Computed values

1. Si3N4, recoiling N atom, β-Si3N4 structure, on a threefold axis, bonded to 3 Si, 182-atom cell at 0 K, kicked about 3° off the line of one of its bonds, towards that neighbour, 3° from pointing at a bonded neighbour, 87° from the c axis, on a line that passes 0.1 Å from the Si atom 1.7 Å ahead, one trajectory after a recoil of 56.3 eV: r2SCAN molecular dynamics number of displaced atoms remaining (interstitial, off-site or antisite) 7, number of atoms relocated to another lattice site of their own species 0.00, final PKA displacement 3.3 Å
2. WS2, recoil event initiated on the tungsten sublattice, 2H, 6-fold S-coordinated PKA, 150 atoms, T = 0 K, r2SCAN+rVV10 lattice constants, PKA direction [-1 0.73 0.27 -0.02] at 55° to a bond, impact parameter 0.8 Å on the W atom 3.1 Å ahead, one run, E_PKA = 51.4 eV: r2SCAN molecular dynamics number of displaced atoms remaining (interstitial, off-site or antisite) 3, number of atoms relocated to another lattice site of their own species 0.00, final PKA displacement 1.9 Å